Computed values

cubic BAs (-2% [001] uniaxial strain) was studied in evGW0@r2SCAN, where its calculated smallest direct gap equals 4.086 eV. In the lab, unstrained BAs (F-43m) shows a smallest direct gap of 4.12 eV (298 K, ellipsometry). Within sX-LDA, PtZrHfSe6 (P3m1, no. 156) (biaxial ε∥ = +0.5%, (0001) plane) is found to have an energy relative to the unstrained cell of 0.552 meV/atom and a mean in-plane stress, positive in tension of 0.831 GPa.